At the optB88-vdW level, PtLi<sub>7</sub> [Fm-3m] (remark: doubtful: it includes the strain energy of another functional's geometry) shows a formation energy per atom of -0.21 eV per atom.